Crystal & Functional & Remark & Result \\
\hline
MgCu2-type ScNi2 (111) on top of trigonal CaMg2Bi2 (0001) & r²SCAN+rVV10 & this method failed a lab check: work of separation & work of separation per unit area 2.30 J m-2 \\
CdSe (0001) with a NiSb overlayer & r²SCAN with HSE06 band edges & this method failed a lab check: a barrier's change between two contacts on one III–V crystal; this method failed a lab check: a barrier's change between two nitrides or other such compounds on Si or Ge & n-type barrier height 0.29 eV; p-type barrier height 1.12 eV \\